Calculated properties

Ti3HfN2 (space group C2/m); r2SCAN; plasma frequency ωp 2.44 eV; root mean square (RMS) electron velocity on the Fermi surface 2.16 ×10⁵ m/s; ρλ 19.4 ×10⁻¹⁶ Ω m²; lowest free-carrier plasma energy 1.69 eV; ωp,max 3.17 eV; resistivity × MFP along the best axis 12.1 ×10⁻¹⁶ Ω m²
ZnAg2Mg (space group I-4m2); r2SCAN; Ag 4d PDOS at EF (states/eV/Ag atom) 0.024; Zn 3d PDOS at EF (states/eV/Zn atom) 0.004
La[B(OH)4](SO4)·H2O (space group P-1); r2SCAN+rVV10; average Bader volume per La atom 17.4 Å3; average Bader volume per H atom 1.9 Å3; average Bader volume per B atom 1.2 Å3; average Bader volume per S atom 3.5 Å3; average Bader volume per O atom 15.8 Å3
BiSn4Pd15 (space group P4/mmm); r2SCAN; EFG tensor eigenvalue Vzz for Bi 8.60 ×10²¹ V/m²; (Vxx − Vyy)/Vzz at the Bi site 0.00; magnitude of the Bi quadrupole coupling constant 87.7 MHz; highest Bi NQR frequency 14.6 MHz